Computed values

Crystal, Space group, Case, Theory, Remark, Result
Ti2In2P, R-3m, -, PBEsol, -, volume 19.5 Å³/atom
HfZrSi2, P4/mmm, "(110) surface, 13.3 Å film", PBEsol, doubtful, N(E) within ~0.2 eV of E_F 0.308 states/eV per atom
tetragonal Ba4Sr8MgIn3, I4mm, -, HSE06, doubtful: it includes the strain energy of another functional's geometry, enthalpy of mixing ΔH_mix from the P4mm end members BaSr2Mg and BaSr2In -5.074 meV atom⁻¹
cubic Ti3Cu2O, P4_132, "neutral vacant Ti site (VTi), 24-atom cell", r2SCAN, -, N(E) within ~0.4 eV of E_F 0.868 states/eV per atom
tetragonal Fe2Pd3Au, P4/mmm, -, PBEsol, without LO-TO splitting, highest Γ-point phonon frequency 256 cm-1
Ga4Al3N7, Cm, "B substituting for Ga (site 4 of 4), 1 in 8", PBEsol, -, energy of substitution 0.13 eV
tetragonal Ti4Fe, I4/m, "(100) surface plane, 10.6 Å film", HISS, -, N(E) within ~0.2 eV of E_F 0.702 states/eV per atom
Ba2SrMgO, P4/mmm, "Ca substituting for Ba, 1 in 12", PBEsol, -, energy of substitution -0.07 eV
monoclinic Au3Cu2, C2/m, -, r2SCAN, -, lattice constant a 8.475 angstrom; unit-cell parameter b 3.999 angstrom; unit cell dimension c 5.918 angstrom; ρ 15.64 g cm⁻³; mean nearest-neighbor separation 2.672 angstrom; β (conventional cell) 130.5 deg
CaHg2, P6/mmm, "neutral Hg vacancy, 36-atom cell, Hg-rich", r2SCAN, -, defect formation energy 1.18 eV
monoclinic Bi2Si2O7, C2/m, "(110) surface plane, 11.1 Å film", PBEsol, -, electron affinity χ 3.40 eV
triclinic Ca2Mn2O2SSe, P1, "neutral vacant Se site (VSe), 32-atom cell, from the pure elements", HSE06, -, defect formation energy 3.91 eV
monoclinic Ge3AsP2, C2/m, -, rVV10, -, formation energy per atom -0.02 eV per atom
triclinic Ag5Zn2Ga4, P-1, "neutral vacant Ag site (VAg) (site 2 of 3), 33-atom cell", HSE06, -, N(E) within ~0.4 eV of E_F 0.234 states/eV per atom
BaPdAs, -, "(11-20) slab, about 9 Å thick, with Co for the outermost Pd", r2SCAN, -, N(E) within ~0.2 eV of E_F 0.427 states/eV per atom; electron spin polarization in an energy window around E_F -7.14 %; maximum atom-resolved spin moment 1.909 μ_B
Sb2AsS2, C2/m, "Cd substituting for As, 1 in 6", HSE06+D3(BJ), -, calculated E_gap (HOMO-LUMO) 0.000 eV
tetragonal Pd5HgSe, P4/mmm, -, PBEsol+DMFT, -, calculated E_g 0.00 eV
trigonal AgGaP2Se6, P-31c, "two-dimensional crystal, 2 layers", PET-OMat-S+D3(BJ) (machine-learned potential), -, cleavage energy E_cl 0.33 J m⁻²
monoclinic BiInSb2Se6, Cm, "two-dimensional crystal, 2 layers", LDA, -, calculated smallest direct gap 0.759 eV
Ge3C, -, "(11-20) film, about 7 Å thick ({110} on the underlying cubic axes), with Sn for the outermost Ge", PBEsol, -, work function φ 4.25 eV
tetragonal Zr4CoPt, P4/mcc, "(101) surface plane, 6.2 Å film", LDA, -, work function φ 3.33 eV
tetragonal V8W, I4/mmm, -, PBEsol, -, N(E) within ~0.2 eV of E_F 1.518 states/eV per atom
orthorhombic ZrGeSeTe3, Cmc2_1, "two-dimensional crystal, 2 layers", rVV10, -, CBM effective mass 0.44 m_0
monoclinic NbTi3O8, C2/m, "neutral vacant O site (VO) (site 2 of 3), 36-atom cell", GFN1-xTB (tight binding), -, N(E) within ~0.4 eV of E_F 0.706 states/eV per atom
monazite-type SrSeO4, -, "Ba substituting for Sr (BaSr), 1 in 4", HSE06, -, lattice constant a 7.003 angstrom; unit-cell parameter b 7.473 angstrom; unit cell dimension c 8.786 angstrom; avg. dopant–NN distance (9 neighbors) 2.804 angstrom; relative variation of the volume per atom 3.572 %
tetragonal Y2NiZn7, P-4m2, "neutral vacant Zn site (VZn) (site 4 of 5), 30-atom cell", r2SCAN, -, average outward relaxation of the first-neighbor shell around the defect -0.274 angstrom; largest displacement magnitude among host-lattice atoms 0.519 angstrom
tetragonal Ti5Al11, P4mm, "neutral Ti antisite on the Al site (TiAl) (site 1 of 7), 32-atom cell", optB86b-vdW, -, N(E) within ~0.4 eV of E_F 0.559 states/eV per atom
triclinic In2AlAsSb2, P1, -, PBEsol, -, lowest photon energy hν with α ≥ 10 μm⁻¹ 1.423 eV; reflectance R at λ = 589 nm 42.92 %; extinction coefficient k at 589 nm 1.714; real part of the complex refractive index at 193 nm 0.753; extinction coefficient k at 193 nm 2.131
Ca2Pd3Ga, R-3m, "Ta substituting for Ca, 12.5% Ta", r2SCAN, -, N(E) within ~0.4 eV of E_F 0.476 states/eV per atom
tetragonal IrCoZn, I4mm, "Cu substituting for Co (CuCo), 1 in 9", HSE06, "doubtful: the cells may be in different spin or electronic states, so their differences needn't come from the stated change", N(E) within ~0.4 eV of E_F 0.350 states/eV per atom; electron spin polarization in an energy window around E_F -33.20 %; net spin magnetic moment per cell 22.63 μ_B; maximum atom-resolved spin moment 2.123 μ_B
Nb2RhAl3, P63/mmc, -, HSE06, doubtful: it includes the strain energy of another functional's geometry, formation energy per atom -0.73 eV per atom
trigonal LaIrCoO6, P312, "(11-20) surface plane, 5.0 Å film", r2SCAN, -, specific surface energy 1.03 J m⁻²